Simulation summary

crystal, space group, case, method, remark, result
Mg2HgSSe2, Cmc21, -, PBEsol, -, hole mass (harmonic mean over directions) 0.417 m_e
Lu3AlO6, Cmc21, -, PBEsol, doubtful, hole mass (harmonic mean over directions) 1.923 m_e
HfZr2Pt4Bi4, Aem2, -, r2SCAN, doubtful, hole mass (harmonic mean over directions) 0.373 m_e
wurtzite BeO, P63mc, -, r2SCAN, -, hole mass (harmonic mean over directions) 0.995 m_e
Tl4C2Te5Se, C2, -, vdW-DF, -, hole mass (harmonic mean over directions) 0.639 m_e
phenanthrene (C14H10), -, P = 2 GPa, rVV10, -, hole mass (harmonic mean over directions) 1.733 m_e
Mg2CdHg2Te5, C2221, -, PBEsol, -, hole mass (harmonic mean over directions) 0.160 m_e; energy relative to the C222 order -0.004 meV/atom
Ba3SSe2, Immm, +3% shear strain between [001] and [100], r2SCAN, -, hole mass (harmonic mean over directions) 0.564 m_e; energy relative to the unstrained cell 3.809 meV/atom; shear stress 1.148 GPa
CdBiAsO5, P-1, "(001) biaxial strain, ε∥ = +3%, ε⊥ = 0", r2SCAN, doubtful, hole mass (harmonic mean over directions) 2.777 m_e
C5H5ClIAs, P21/m, -, PBEsol+D3(BJ), doubtful, hole mass (harmonic mean over directions) 1.901 m_e
PNO, Cc, -, mTASK, -, hole mass (harmonic mean over directions) 1.289 m_e
VS2H, R3m, uniaxially strained by +1% along [1-100], r2SCAN, -, hole mass (harmonic mean over directions) 1.540 m_e
B2PAs, I-42d, uniaxially strained by +1.6% along [001], GFN1-xTB (tight binding), -, "hole mass (harmonic mean over directions) 0.218 m_e; energy relative to the unstrained cell 2.518 meV/atom; uniaxial stress, positive in tension 4.060 GPa"
BaTiO3 (barium titanium oxide), Amm2, -, HSE06, doubtful, hole mass (harmonic mean over directions) 1.374 m_e
MgAlInHfO6, R3, -, HSE06, doubtful, hole mass (harmonic mean over directions) 3.425 m_e
Na6AsPS8, Pm, -, PBEsol, doubtful, hole mass (harmonic mean over directions) 3.990 m_e
NaCu2VS4, P-42m, "+2.4% uniaxial strain along [110], other dimensions held", GLLB-SC, doubtful, hole mass (harmonic mean over directions) 0.824 m_e
cassiterite (stannic oxide), -, +3% equibiaxial strain in (100), AM05, -, "hole mass (harmonic mean over directions) 2.610 m_e; energy relative to the unstrained cell 17.41 meV/atom; mean in-plane stress, positive in tension 7.604 GPa"
GaAlBAs2P, P1, ordered P1 structure with 56% unlike-atom pairs, r2SCAN, -, hole mass (harmonic mean over directions) 0.237 m_e; energy relative to the C2 order -0.380 meV/atom
C10H6Ga2F4N4, C2/m, uniaxially strained by +1.5% along [001], r2SCAN+D3(BJ), doubtful, hole mass (harmonic mean over directions) 3.424 m_e
Cs2PdSe2, Immm, -, LAK, -, hole mass (harmonic mean over directions) 1.264 m_e
CaAg2Se2, P-3m1, -, r2SCAN, -, hole mass (harmonic mean over directions) 0.631 m_e
Zr3Pt2NiSi3, P3m1, -, TASK, -, hole mass (harmonic mean over directions) 0.685 m_e
RbNaMnH6, F-43m, -, TASK, doubtful, hole mass (harmonic mean over directions) 3.671 m_e
LuNbO4 (lutetium orthoniobate), I41/a, constrained to the LuBiO4 lattice, BEEF-vdW, -, hole mass (harmonic mean over directions) 2.558 m_e
ZrSi2O6, C222, P = 5 GPa, PBEsol, doubtful, hole mass (harmonic mean over directions) 1.751 m_e
Pb4CdS2Se3, R-3m, -, MS-PBEl, -, hole mass (harmonic mean over directions) 0.217 m_e
KSnP, P63mc, -, rSCAN, -, hole mass (harmonic mean over directions) 0.446 m_e
Cu2CdHfSe4, P1, -, r2SCAN, -, hole mass (harmonic mean over directions) 0.493 m_e; energy relative to the I-42m order 71.57 meV/atom
Na4AlGa3O8, P1, on the lattice of Cu4AlGa3O8, r2SCAN, doubtful, hole mass (harmonic mean over directions) 4.485 m_e
C18H16O4S2, P21/c, P = 4 GPa, optB86b-vdW, -, hole mass (harmonic mean over directions) 2.054 m_e
BaHfAs2O8, P-3m1, -, AM05, -, hole mass (harmonic mean over directions) 1.868 m_e